Task: estimate the rev-vdW-DF2 result for the band of the torsion of OH bonded to Si (one mode per cell) at the reacting site before the step O-Hf(OMe)3* + H2S → O-Hf(OMe)2(SH)* + MeOH (earlier: Hf(OMe)4 monomer binds at O-H and loses OMe as MeOH) on hydroxylated α-cristobalite SiO₂(101) (single silanols, 4.9 OH/nm²) (1.6 nm² surface cell) (remark: not checked against measurements).
Answer: infrared band strength per cell for out-of-plane polarisation 6.7 km/mol